First-principles data

LDA gives a (001)-oriented surface of tetragonal RuRh4 [I4/m] (3.8 Å thin film) a theoretical band gap of 0.00 eV.
MS2 predicts that neutral Sr on the Pt site (SrPt) in trigonal Sr6IrPt [P-31c] (32 atoms/cell) has a density of states within about 0.4 eV of the Fermi level of 0.680 states/eV per atom.
r2SCAN gives neutral interstitial Co (Co_{i}) in trigonal BaOsCoO6 [P312] (27 atoms/cell) a net spin moment of the cell of 0.000 μB and a largest spin moment on one atom of 0.026 μB.
r2SCAN gives the (100) surface of BaSrZnP2 [Cmc21] (8.5 Å film) a mean distance to the nearest neighbour of 2.612 Å, a distance between the film's outermost nuclei of 6.635 Å and a shortest distance between two atoms of 2.316 Å.
PBEsol predicts that a neutral missing Nb atom (VNb) in tetragonal barium aluminum niobate [P4/mmm] (40 atoms/cell) has a net spin moment of the cell of 5 μB and a largest spin moment on one atom of 0.504 μB.
PBEsol gives neutral interstitial Ge (Ge_{i}) in orthorhombic Ca3PdGe3 [Cmcm] (28 atoms/cell) a density of states within about 0.4 eV of the Fermi level of 0.400 states/eV per atom.
PBEsol gives a Te-for-P substitution (TeP) (6-fold site) in orthorhombic potassium monophosphide [P212121] (on 1 of 16 sublattice sites) (remark: doubtful) a theoretical widest gap near the Fermi level of 0.244 eV.
HSE06 gives tetragonal Cs2CuMnI6 [I4/mmm] a theoretical band gap of 0.40 eV.
r2SCAN+SOC predicts that a (110)-oriented surface of cubic AuInSb [F-43m] (7.1 Å thin film) (remark: doubtful: it includes the strain energy of another functional's geometry) has a surface energy of 0.36 J/m².
r2SCAN+SOC predicts that a neutral missing Sr atom (VSr) in trigonal SrAlSi2 [P-3m1] (32 atoms/cell) has a density of states within about 0.4 eV of the Fermi level of 0.220 states/eV per atom.
MACE-MPA-0 (machine-learned potential) gives a neutral O vacancy in CaLu2O4 [Fd-3m] (28-atom cell, from the pure elements) a formation energy of 7.20 eV.
DD-r2SCANH predicts that tetragonal Cs2MnF2Cl4 [I4/mmm] has a theoretical widest gap near the Fermi level of 3.203 eV, a theoretical gap between filled and empty levels of 3.203 eV and a largest spin moment on one atom of 2.996 μB.
r2SCAN gives a (001)-oriented surface of monoclinic Ca2AgGaN [P21/m] (7.4 Å thin film) a surface energy of 0.59 J/m².
r2SCAN+SOC gives a neutral missing Nb atom (VNb) (site 1 of 3) in trigonal Hf2TaNb3N6 [P3m1] (48 atoms/cell) a density of states within about 0.4 eV of the Fermi level of 0.273 states/eV per atom.
HISS gives a (100)-oriented surface of monoclinic Cr2MnZnF8 [C2/m] (10.2 Å thin film) (remark: not the ground state) an electron affinity of 2.52 eV.
PBEsol predicts that Al3GaBP5 [Cm] has a volume of 18.4 Å³ per atom.